Simulation summary

* reaction PhEt* → cyclo[C(CHCH3)CHCHCHCHCH]* + H* on Ru(0001), PhEt: ethylbenzene: harmonic transition-state theory on r2SCAN+rVV10//rev-vdW-DF2 (remark: the same calculation in rev-vdW-DF2 missed its lab check on barriers) log10(kf/s⁻¹) at 200 °C 12.1, log10(kf/s⁻¹) at 300 °C 12.2, log10(kf/s⁻¹) at 400 °C 12.3, log10 of the backward rate constant in site⁻¹ s⁻¹ at 300 °C and unit coverages 5.8, log10 of the reactive sticking coefficient at 300 °C 0.0
* reaction Mo(EtCp)2* → Mo(cyclo[C(CHCH3)CHCHCHCH])(EtCp)* + H* on Mo(110): harmonic transition-state theory on RPBE//rev-vdW-DF2 log10(kf/s⁻¹) at 200 °C 8.0, log10(kf/s⁻¹) at 300 °C 8.9, log10(kf/s⁻¹) at 400 °C 9.5, log10 of the backward rate constant in site⁻¹ s⁻¹ at 300 °C and unit coverages 3.5